formula	symmetry	case	functional	remark	increase in thermal resistivity at room temperature [m K/kW]
beta-trisilicon tetranitride	P6_3/m, #176	Ti atom occupying a Si lattice site, defect charge q = 0, n_def = 1 × 10^20 cm^-3, orientation-averaged	HSE06 (partly with r²SCAN force constants) + T-matrix and Boltzmann transport	the same calculation in r2SCAN missed its lab check; this method makes the pure crystal's conductivity far too high	4.4